Calculated properties

CNH2(ads) → CNH(ads) + H(ads) on Ni-terminated δ-Ni2Si(100) (axes b < a < c) | optB88-vdW//rev-vdW-DF2 (remark: the same calculation in rev-vdW-DF2 missed its lab check) | Ea from the adsorbed reactant 1.00 eV
*SiClF2 → *SiF2 + *Cl on the Co/Si-terminated CoSi2(110) facet | r2SCAN+rVV10//rev-vdW-DF2 (remark: the same calculation in rev-vdW-DF2 missed its lab check; the saddle has no imaginary mode on a rigid slab) | Ea from the adsorbed reactant 0.07 eV
the reaction SiCl3F* → SiCl3* + F* on Si-terminated C49-TiSi2(021) (axes a < c < b) | RPBE//rev-vdW-DF2 (remark: DFT didn't follow the whole path; the reactant is unbound in this method, so this means little) | Ea from the adsorbed reactant 0.87 eV
Ti–ligand bond breaking in Ti(CH3CH(CH3)O)(NH2)* to produce Ti(NH2)* + CH3CH(CH3)O* on the N/Ti-terminated TiN(100) slab | optB88-vdW//rev-vdW-DF2 (remark: the same calculation in rev-vdW-DF2 missed its lab check; the saddle has no imaginary mode on a rigid slab) | Ea from the adsorbed reactant 2.20 eV